PrMnCo (Ima2, no. 46) (-2.4% biaxial strain in the (001) plane) was studied in DFT-PBE, where its calculated electronic band gap equals 0.00 eV.
InAlSe3 (C2/m, no. 12) (+4.5% uniaxial strain along [100]) was studied in vdW-DF (remark: doubtful: the gap is so narrow that the bands may be crossed or inverted), where its calculated electronic band gap equals 0.12 eV.
SnGeSi2O8 (P1) (+3% biaxial strain in the (001) plane, other dimensions held) was studied in GLLB-SC, where its calculated electronic band gap equals 5.92 eV.
Nb4AlN5 (C2/m, no. 12) was studied in AM05, where its calculated electronic band gap equals 0.00 eV.